DFT results

## CsLaCdTe<sub>3</sub> (Cmcm), point defect La<sub>Cd</sub><sup>0</sup>, supercell of 36 atoms
hybrid DFT (HSE06) results
calculated widest gap near the Fermi level: 1.709 eV
calculated gap between filled and empty levels: 0.728 eV
net spin moment of the cell: 1 μB
largest spin moment on one atom: 0.252 μB

## Rb<sub>2</sub>MgCl<sub>2</sub>I<sub>2</sub> (I4/mmm), (100) facet, 7.6 Å thick layer
mBEEF results
electron affinity: 1.95 eV